{"formula": "CF₂ on AlN(101̄0) with NH₂ on all top Al sites and H on all top N sites, one per site", "case": "coverage 1.08 per nm², reacted: CHF2 (with H from the surface, on N)", "xc": "HSE06-D3//r2SCAN+rVV10", "remark": "not checked against measurements; other products may be lower", "ΔE_ads, reactive, from the gas phase (exothermic < 0) [eV]": -3.07}
{"formula": "SiH2(NHtBu)2 adsorbed on fluorinated bixbyite In2O3(111), with 3.4 bridging F per nm²", "case": "coverage 0.56 per nm², reacted: split into SiC8H21N2 (on In and O) and H (on O), 1 Si-H bond opened", "xc": "RPBE-D3//r2SCAN+rVV10", "remark": "not checked against measurements; electrons probably enter the slab's conduction band, so it's sensitive to the cell and method; other products may be lower", "ΔE_ads, reactive, from the gas phase (exothermic < 0) [eV]": -2.42}
{"formula": "EtSH adsorbed on bare α-Al2O3(1-102)", "case": "coverage 0.82 per nm², reacted: split into C2H5S (on Al) and H (on O), 1 S-H bond opened", "xc": "ωB97M-V//r2SCAN+rVV10", "remark": "not checked against measurements; other products may be lower", "ΔE_ads, reactive, from the gas phase (exothermic < 0) [eV]": -1.55}
{"formula": "WCl₅ on GaN(0001) with the top Ga atoms 75% OH- and 25% H₂O-covered", "case": "coverage 0.95 per nm², reacted: split into WOCl4 (with O from the surface, unbound) and Cl (on Ga), 1 W-Cl bond opened", "xc": "HSE06-D3//r2SCAN+rVV10", "remark": "not checked against measurements; the slab has an unscreened polarization field; the surface is metastable, as it has a lower form; other products may be lower", "ΔE_ads, reactive, from the gas phase (exothermic < 0) [eV]": -2.50}
{"formula": "SiMe3Cl adsorbed on fluorinated wurtzite ZnO(0001), with 5.6 bridging F per nm²", "case": "coverage 0.92 per nm², reacted: split into SiC3H9F (with F from the surface, unbound) and Cl (on Zn), 1 Si-Cl bond opened", "xc": "ωB97M-V//r2SCAN+rVV10", "remark": "not checked against measurements; the slab has an unscreened polarization field; other products may be lower", "ΔE_ads, reactive, from the gas phase (exothermic < 0) [eV]": -1.99}
{"formula": "hexafluoroacetylacetone (enol) adsorbed on bare β-Si3N4(0001)", "case": "coverage 0.67 per nm², reacted: split into C5HO2F6 (on N and Si) and H (on N), 1 O-H bond opened", "xc": "ωB97M-V//r2SCAN+rVV10", "remark": "not checked against measurements; the surface is metastable, as it has a lower form; other products may be lower", "ΔE_ads, reactive, from the gas phase (exothermic < 0) [eV]": -8.52}
{"formula": "SiH₂Cl₂ adsorbed on bare 4H-SiC(112̄0)", "case": "coverage 0.93 per nm², reacted: split into SiH2Cl (on C and Si) and Cl (on Si), 1 Si-Cl bond opened", "xc": "r2SCAN+rVV10", "remark": "this method missed its lab check; other products may be lower", "ΔE_ads, reactive, from the gas phase (exothermic < 0) [eV]": -3.29}
{"formula": "Si₂H₆ adsorbate on the clean (110) face of rutile-structured TiO₂", "case": "coverage 0.87 per nm², reacted: split into 2 × SiH3 (on O), 1 Si-Si bond opened", "xc": "rev-vdW-DF2//r2SCAN+rVV10", "remark": "not checked against measurements; electrons probably enter the slab's conduction band, so it's sensitive to the cell and method; depends on the slab's thickness; other products may be lower", "ΔE_ads, reactive, from the gas phase (exothermic < 0) [eV]": -2.39}
{"formula": "SiH2(NEt2)2 adsorbed on Ge(100)-(2×1), with one OH and one H on each dimer, and every OH on the same side of the row", "case": "coverage 0.39 per nm², reacted: split into SiC8H22N2O (with OH from the surface, unbound) and H (on Ge), 1 Si-H bond opened", "xc": "RPBE-D3//r2SCAN+rVV10", "remark": "not checked against measurements; other products may be lower", "ΔE_ads, reactive, from the gas phase (exothermic < 0) [eV]": -1.57}
{"formula": "F₂-adsorbed slab of hydroxylated β-Ga₂O₃(010) with 5.8 terminal OH and 5.8 bridging OH per nm²", "case": "coverage 0.73 per nm², reacted: split into OHF (with OH from the surface, unbound) and F (on Ga), 1 F-F bond opened", "xc": "HSE06-D3//r2SCAN+rVV10", "remark": "not checked against measurements; other products may be lower", "ΔE_ads, reactive, from the gas phase (exothermic < 0) [eV]": -2.30}
{"formula": "ClF₃ on Si(111) terminated by one Cl atom per surface Si atom", "case": "coverage 0.87 per nm², reacted: split into Cl (on Si), 2 × F (on Si) and SiFCl2 (with Cl2Si from the surface, unbound), 3 Cl-F bonds opened", "xc": "ωB97M-V//r2SCAN+rVV10", "remark": "not checked against measurements; other products may be lower", "ΔE_ads, reactive, from the gas phase (exothermic < 0) [eV]": -9.33}
{"formula": "MoCl₅ on the bare Ta-terminated θ-TaN(0001) surface", "case": "coverage 1.12 per nm², reacted: split into MoCl2 (on Ta) and 3 × Cl (on Ta), 3 Mo-Cl bonds opened", "xc": "vdW-DF2", "remark": "the same calculation in r2SCAN+rVV10 missed its lab check; the surface is metastable, as it has a lower form", "ΔE_ads, reactive, from the gas phase (exothermic < 0) [eV]": -8.07}
{"formula": "SiHMe3 adsorbed on hydroxylated bixbyite Y2O3(111), with 3.1 bridging OH per nm²", "case": "coverage 0.52 per nm², reacted: split into SiC3H9 (on O) and H (on Y), 1 Si-H bond opened", "xc": "r2SCAN+rVV10", "remark": "not checked against measurements; other products may be lower", "ΔE_ads, reactive, from the gas phase (exothermic < 0) [eV]": -1.29}
{"formula": "SiH2(NEt2)2 adsorbed on bare TiN(111), ending in Ti", "case": "coverage 0.68 per nm², reacted: split into SiC8H20N2 (on Ti) and 2 × H (on Ti), 2 Si-H and 1 C-H bonds opened and 1 Si-H bond formed", "xc": "rev-vdW-DF2", "remark": "the same calculation in r2SCAN+rVV10 missed its lab check; other products may be lower", "ΔE_ads, reactive, from the gas phase (exothermic < 0) [eV]": -6.23}
{"formula": "BCl₃ adsorbate on the clean (110) face of rutile-structured GeO₂", "case": "coverage 0.93 per nm², reacted: split into BCl2 (on O) and Cl (on Ge), 1 B-Cl bond opened", "xc": "rev-vdW-DF2//r2SCAN+rVV10", "remark": "not checked against measurements; depends on the slab's thickness; other products may be lower", "ΔE_ads, reactive, from the gas phase (exothermic < 0) [eV]": -1.75}
{"formula": "SiMe3Cl adsorbed on bare WC(0001), ending in W", "case": "coverage 1.14 per nm², reacted: split into SiC3H9 (on W) and Cl (on W), 1 Si-Cl bond opened", "xc": "r2SCAN+rVV10", "remark": "this method missed its lab check; other products may be lower", "ΔE_ads, reactive, from the gas phase (exothermic < 0) [eV]": -2.49}